| Formula | System | Functional | Remark | Result |
|---|---|---|---|---|
| polar orthorhombic (Pca21) ZrO2 with Sc on 6.25% of the cation sites and Mo on 3.12% of the cation sites | at zero stress, single quasirandom Zr29Sc2MoO64 supercell without domain walls, tensor axes: 1 long axis, 3 along P (P = 0 in fluorite) | PBEsol | not checked against measurements | elastic stiffness coefficient c11 (Voigt notation) 333 GPa; elastic stiffness coefficient c22 (Voigt notation) 361 GPa; elastic stiffness coefficient c33 (Voigt notation) 353 GPa; elastic stiffness coefficient c23 (Voigt notation) 118 GPa; elastic stiffness coefficient c13 (Voigt notation) 98 GPa; elastic stiffness coefficient c12 (Voigt notation) 129 GPa |
| Sc-doped wurtzite GaN with Sc on 4.17% of cation sites | single-domain, fully relaxed Ga46Sc2N48 supercell, one special quasi-random structure | r²SCAN+rVV10 | not checked against measurements | elastic stiffness coefficient c11 (Voigt notation) 352 GPa; elastic stiffness coefficient c12 (Voigt notation) 137 GPa; elastic stiffness coefficient c13 (Voigt notation) 104 GPa; elastic stiffness coefficient c33 (Voigt notation) 379 GPa; elastic stiffness coefficient c44 (Voigt notation) 93 GPa |